{"compound": "barium zirconium ruthenium oxide Ba2ZrRuO6", "space_group": "Fm-3m, #225", "system": "(001) biaxial strain, ε = -3%", "method": "GGA-PBEsol", "total magnetic moment per atom [μ_B/atom]": 0.20}
{"compound": "Mn2STe", "space_group": "P21/m", "system": "-1.6% uniaxial strain along [001]", "method": "GGA-PBE", "total magnetic moment per atom [μ_B/atom]": 0.00}
{"compound": "Ba3NiP2O9", "space_group": "P6_3/mmc, #194", "method": "r²SCAN", "total magnetic moment per atom [μ_B/atom]": 0.13}
{"compound": "iron niobium telluride FeNbTe3", "space_group": "P2_1/m, #11", "system": "(010)-layered antiferromagnetic order", "method": "GGA-PBE", "total magnetic moment per atom [μ_B/atom]": 0.00}
{"compound": "Ni7Au intermetallic", "space_group": "Fm-3m, #225", "method": "AM05", "remark": "doubtful", "total magnetic moment per atom [μ_B/atom]": 0.49}
{"compound": "hexagonal iron selenide", "space_group": "P6_3/mmc, #194", "system": "(0001) biaxial strain, ε = -0.75%", "method": "GGA-PBE", "total magnetic moment per atom [μ_B/atom]": 1.13}
{"compound": "manganese phosphorus triselenide (MnPSe3)", "space_group": "C2, #5", "method": "LDA", "total magnetic moment per atom [μ_B/atom]": 0.00}
{"compound": "FeCoNi6 intermetallic", "space_group": "P4/mmm, #123", "method": "GGA-PBEsol", "total magnetic moment per atom [μ_B/atom]": 1.04}
{"compound": "Mn3NiCu2Al6 intermetallic", "space_group": "P2/m, #10", "method": "LDA", "total magnetic moment per atom [μ_B/atom]": 0.50}
{"compound": "lanthanum chromium carbide LaCr12C6", "space_group": "R-3m, #166", "method": "GGA-PBE", "total magnetic moment per atom [μ_B/atom]": 0.00}
{"compound": "cubic perovskite potassium nickel trifluoride", "space_group": "Pm-3m, #221", "system": "(001) biaxial strain, ε = -0.75%", "method": "GGA-PBEsol", "remark": "not the ground state", "total magnetic moment per atom [μ_B/atom]": 0.40}
{"compound": "SnNiPF", "space_group": "P4/mmm", "system": "at 4 GPa", "method": "HSE06", "total magnetic moment per atom [μ_B/atom]": 0.28}